DFT results

| formula | space group | theory | result |
|---|---|---|---|
| orthorhombic Mg₅Au₂Sn₂ intermetallic | Cmce | r2SCAN meta-GGA | electric field gradient Vzz at Sn 9.56 ×10²¹ V/m²; asymmetry parameter η of the Sn EFG tensor 0.87 |
| hexagonal V₄SnGeN₂ | P6̄m2 | r2SCAN meta-GGA | electric field gradient Vzz at N -0.17 ×10²¹ V/m²; asymmetry parameter η of the N EFG tensor 0.00; size of the N NMR quadrupolar coupling CQ 0.085 MHz; maximum nitrogen nuclear quadrupole resonance (NQR) frequency 0.064 MHz |
| orthorhombic strontium silver germanide Sr₂AgGe₃ | Fmmm | r2SCAN meta-GGA | electric field gradient Vzz at Ag 11.8 ×10²¹ V/m²; asymmetry parameter η of the Ag EFG tensor 0.04 |
| tetragonal YPd₂Al₂ intermetallic | I4/mmm | r2SCAN meta-GGA | electric field gradient Vzz at Al -0.75 ×10²¹ V/m²; asymmetry parameter η of the Al EFG tensor 0.00; size of the Al NMR quadrupolar coupling CQ 2.65 MHz; maximum aluminum nuclear quadrupole resonance (NQR) frequency 0.795 MHz |
| trigonal zinc platinum selenide ZnPt₂Se₃ | P3̄m1 | r2SCAN meta-GGA | electric field gradient Vzz at Zn -1.59 ×10²¹ V/m²; asymmetry parameter η of the Zn EFG tensor 0.00; size of the Zn NMR quadrupolar coupling CQ 4.68 MHz; maximum zinc nuclear quadrupole resonance (NQR) frequency 1.40 MHz; electric field gradient Vzz at Se -7.49 ×10²¹ V/m²; asymmetry parameter η of the Se EFG tensor 0.21 |
| orthorhombic strontium zinc germanide SrZnGe₂ | Cmcm | r2SCAN meta-GGA | electric field gradient Vzz at Sr -1.78 ×10²¹ V/m²; asymmetry parameter η of the Sr EFG tensor 0.45; size of the Sr NMR quadrupolar coupling CQ 13.1 MHz; maximum strontium nuclear quadrupole resonance (NQR) frequency 2.15 MHz; electric field gradient Vzz at Zn 1.87 ×10²¹ V/m²; asymmetry parameter η of the Zn EFG tensor 0.46 |
| monoclinic Ca₈Rh₂Pt intermetallic | Cm | r2SCAN meta-GGA | electric field gradient Vzz at Rh -6.48 ×10²¹ V/m²; asymmetry parameter η of the Rh EFG tensor 0.15 |
| monoclinic calcium palladium fluoride CaPd₃F₉ | Cc | r2SCAN meta-GGA | electric field gradient Vzz at Ca -4.84 ×10²¹ V/m²; asymmetry parameter η of the Ca EFG tensor 0.44; size of the Ca NMR quadrupolar coupling CQ 4.78 MHz; maximum calcium nuclear quadrupole resonance (NQR) frequency 1.00 MHz |
| tetragonal Ba₅Ge₂Si | I4/mcm | r2SCAN meta-GGA | electric field gradient Vzz at Ge 8.98 ×10²¹ V/m²; asymmetry parameter η of the Ge EFG tensor 0.12; size of the Ge NMR quadrupolar coupling CQ 42.5 MHz; maximum germanium nuclear quadrupole resonance (NQR) frequency 7.08 MHz; electric field gradient Vzz at Si 0.52 ×10²¹ V/m²; asymmetry parameter η of the Si EFG tensor 0.00 |
| Ac2Sn2O7 | Fd-3m | r2SCAN meta-GGA | electric field gradient Vzz at Ac -34.5 ×10²¹ V/m²; asymmetry parameter η of the Ac EFG tensor 0.00; electric field gradient Vzz at Sn 3.36 ×10²¹ V/m²; asymmetry parameter η of the Sn EFG tensor 0.00 |
| Pr9Ga4 | I4/m | r2SCAN meta-GGA | electric field gradient Vzz at Ga 2.14 ×10²¹ V/m²; asymmetry parameter η of the Ga EFG tensor 0.15; size of the Ga NMR quadrupolar coupling CQ 8.85 MHz; maximum gallium nuclear quadrupole resonance (NQR) frequency 4.44 MHz |
| orthorhombic Ba₃AlS₄Cl | Pnma | r²SCAN+rVV10 | electric field gradient Vzz at Al -0.98 ×10²¹ V/m²; asymmetry parameter η of the Al EFG tensor 0.32; size of the Al NMR quadrupolar coupling CQ 3.48 MHz; maximum aluminum nuclear quadrupole resonance (NQR) frequency 1.02 MHz; electric field gradient Vzz at Cl 2.22 ×10²¹ V/m²; asymmetry parameter η of the Cl EFG tensor 0.91 |
| triclinic C₆H₁₆CoN₁₀O₈ | P1̄ | r²SCAN+rVV10 | electric field gradient Vzz at Co 10.6 ×10²¹ V/m²; asymmetry parameter η of the Co EFG tensor 0.70; size of the Co NMR quadrupolar coupling CQ 108 MHz; maximum cobalt nuclear quadrupole resonance (NQR) frequency 21.9 MHz |
| Ti4Cu2N | Fd-3m | r2SCAN meta-GGA | electric field gradient Vzz at Cu -0.47 ×10²¹ V/m²; asymmetry parameter η of the Cu EFG tensor 0.00; size of the Cu NMR quadrupolar coupling CQ 2.51 MHz; maximum copper nuclear quadrupole resonance (NQR) frequency 1.25 MHz; electric field gradient Vzz at N 0.30 ×10²¹ V/m²; asymmetry parameter η of the N EFG tensor 0.00 |
| triclinic rubidium zinc cobalt fluoride Rb₂ZnCo₃F₁₂ | P1̄ | r²SCAN+U | electric field gradient Vzz at Rb 0.68 ×10²¹ V/m²; asymmetry parameter η of the Rb EFG tensor 0.27; size of the Rb NMR quadrupolar coupling CQ 2.20 MHz; maximum rubidium nuclear quadrupole resonance (NQR) frequency 1.11 MHz; electric field gradient Vzz at Zn -4.24 ×10²¹ V/m²; asymmetry parameter η of the Zn EFG tensor 0.79 |
| hexagonal HfTa₂ intermetallic | P6₃/mmc | r2SCAN meta-GGA | electric field gradient Vzz at Hf -2.50 ×10²¹ V/m²; asymmetry parameter η of the Hf EFG tensor 0.00; size of the Hf NMR quadrupolar coupling CQ 204 MHz; maximum hafnium nuclear quadrupole resonance (NQR) frequency 43.6 MHz |
| rhombohedral europium zirconium arsenide EuZrAs₂ | R3̄m | r2SCAN meta-GGA | electric field gradient Vzz at Eu 0.52 ×10²¹ V/m²; asymmetry parameter η of the Eu EFG tensor 0.00; size of the Eu NMR quadrupolar coupling CQ 11.4 MHz; maximum europium nuclear quadrupole resonance (NQR) frequency 3.41 MHz; electric field gradient Vzz at Zr -1.99 ×10²¹ V/m²; asymmetry parameter η of the Zr EFG tensor 0.00 |
| monoclinic Na₃CdSbSe₄ | P2₁/c | r²SCAN+rVV10 | electric field gradient Vzz at Cd 1.34 ×10²¹ V/m²; asymmetry parameter η of the Cd EFG tensor 0.14; electric field gradient Vzz at Sb -24.0 ×10²¹ V/m²; asymmetry parameter η of the Sb EFG tensor 0.09; size of the Sb NMR quadrupolar coupling CQ 315 MHz; maximum antimony nuclear quadrupole resonance (NQR) frequency 94.4 MHz |
| monoclinic YBS₃O₁₂ | C2/c | r2SCAN meta-GGA | electric field gradient Vzz at Y -7.17 ×10²¹ V/m²; asymmetry parameter η of the Y EFG tensor 0.97; electric field gradient Vzz at B 0.48 ×10²¹ V/m²; asymmetry parameter η of the B EFG tensor 0.66; size of the B NMR quadrupolar coupling CQ 0.471 MHz; maximum boron nuclear quadrupole resonance (NQR) frequency 0.252 MHz |
| tetragonal CsPdPS₄ | I4/mcm | r²SCAN+rVV10 | electric field gradient Vzz at S 15.2 ×10²¹ V/m²; asymmetry parameter η of the S EFG tensor 0.94; size of the S NMR quadrupolar coupling CQ 25.5 MHz; maximum sulfur nuclear quadrupole resonance (NQR) frequency 14.5 MHz |
| orthorhombic In₂Ga₇Sn intermetallic | Cmmm | r2SCAN meta-GGA | electric field gradient Vzz at In -6.12 ×10²¹ V/m²; asymmetry parameter η of the In EFG tensor 0.29; size of the In NMR quadrupolar coupling CQ 114 MHz; maximum indium nuclear quadrupole resonance (NQR) frequency 18.9 MHz; electric field gradient Vzz at Sn 7.03 ×10²¹ V/m²; asymmetry parameter η of the Sn EFG tensor 0.39 |
| monoclinic CmNbO₄ | P2/c | r2SCAN meta-GGA | electric field gradient Vzz at Nb -11.7 ×10²¹ V/m²; asymmetry parameter η of the Nb EFG tensor 0.15; size of the Nb NMR quadrupolar coupling CQ 90.6 MHz; maximum niobium nuclear quadrupole resonance (NQR) frequency 15.1 MHz |
| rhombohedral radium plutonium chloride RaPuCl₆ | R3̄ | r²SCAN+U | electric field gradient Vzz at Ra 1.68 ×10²¹ V/m²; asymmetry parameter η of the Ra EFG tensor 0.00; electric field gradient Vzz at Cl 5.83 ×10²¹ V/m²; asymmetry parameter η of the Cl EFG tensor 0.22; size of the Cl NMR quadrupolar coupling CQ 11.5 MHz; maximum chlorine nuclear quadrupole resonance (NQR) frequency 5.81 MHz |
| rhombohedral thorium aluminum selenide Th₂Al₂Se | R3̄m | r²SCAN+rVV10 | electric field gradient Vzz at Th 1.87 ×10²¹ V/m²; asymmetry parameter η of the Th EFG tensor 0.00; size of the Th NMR quadrupolar coupling CQ 141 MHz; maximum thorium nuclear quadrupole resonance (NQR) frequency 42.2 MHz; electric field gradient Vzz at Al -0.24 ×10²¹ V/m²; asymmetry parameter η of the Al EFG tensor 0.00 |
| BaAlF5 | P212121 | r2SCAN meta-GGA | electric field gradient Vzz at Ba -4.14 ×10²¹ V/m²; asymmetry parameter η of the Ba EFG tensor 0.65; size of the Ba NMR quadrupolar coupling CQ 23.6 MHz; maximum barium nuclear quadrupole resonance (NQR) frequency 12.6 MHz; electric field gradient Vzz at Al -1.46 ×10²¹ V/m²; asymmetry parameter η of the Al EFG tensor 0.13 |
| rhombohedral Sc₄Ru₂Zn intermetallic | R3̄m | r2SCAN meta-GGA | electric field gradient Vzz at Ru 1.83 ×10²¹ V/m²; asymmetry parameter η of the Ru EFG tensor 0.00; size of the Ru NMR quadrupolar coupling CQ 20.3 MHz; maximum ruthenium nuclear quadrupole resonance (NQR) frequency 6.10 MHz; electric field gradient Vzz at Zn -0.14 ×10²¹ V/m²; asymmetry parameter η of the Zn EFG tensor 0.00 |
| Sr2MgPd2Zn | Ibam | r2SCAN meta-GGA | electric field gradient Vzz at Sr 1.45 ×10²¹ V/m²; asymmetry parameter η of the Sr EFG tensor 0.01; size of the Sr NMR quadrupolar coupling CQ 10.7 MHz; maximum strontium nuclear quadrupole resonance (NQR) frequency 1.78 MHz; electric field gradient Vzz at Mg 0.31 ×10²¹ V/m²; asymmetry parameter η of the Mg EFG tensor 0.84 |
| tetragonal lanthanum iridium zinc arsenide La₂Ir₃ZnAs₄ | P4̄m2 | r2SCAN meta-GGA | electric field gradient Vzz at La 2.51 ×10²¹ V/m²; asymmetry parameter η of the La EFG tensor 0.76; size of the La NMR quadrupolar coupling CQ 12.5 MHz; maximum lanthanum nuclear quadrupole resonance (NQR) frequency 2.51 MHz; electric field gradient Vzz at Zn -1.48 ×10²¹ V/m²; asymmetry parameter η of the Zn EFG tensor 0.00 |
| Sr2Ni3CuSi2 | P3m1 | r2SCAN meta-GGA | electric field gradient Vzz at Cu 7.46 ×10²¹ V/m²; asymmetry parameter η of the Cu EFG tensor 0.00; size of the Cu NMR quadrupolar coupling CQ 39.7 MHz; maximum copper nuclear quadrupole resonance (NQR) frequency 19.8 MHz |
| orthorhombic Fe₁₄CoAl intermetallic | Cmmm | r2SCAN meta-GGA | electric field gradient Vzz at Co 3.68 ×10²¹ V/m²; asymmetry parameter η of the Co EFG tensor 0.25; size of the Co NMR quadrupolar coupling CQ 37.4 MHz; maximum cobalt nuclear quadrupole resonance (NQR) frequency 7.96 MHz; electric field gradient Vzz at Al 0.58 ×10²¹ V/m²; asymmetry parameter η of the Al EFG tensor 0.59 |
| monoclinic cesium magnesium uranium telluride Cs₂MgU₂Te₆ | C2/m | r²SCAN+rVV10 | electric field gradient Vzz at Cs -9.10 ×10²¹ V/m²; asymmetry parameter η of the Cs EFG tensor 0.02; size of the Cs NMR quadrupolar coupling CQ 0.755 MHz; maximum cesium nuclear quadrupole resonance (NQR) frequency 0.162 MHz; electric field gradient Vzz at Mg 0.22 ×10²¹ V/m²; asymmetry parameter η of the Mg EFG tensor 0.70 |
| trigonal Sr₂RhGa₆ intermetallic | P3̄m1 | r2SCAN meta-GGA | electric field gradient Vzz at Ga -7.85 ×10²¹ V/m²; asymmetry parameter η of the Ga EFG tensor 0.21; size of the Ga NMR quadrupolar coupling CQ 32.5 MHz; maximum gallium nuclear quadrupole resonance (NQR) frequency 16.4 MHz |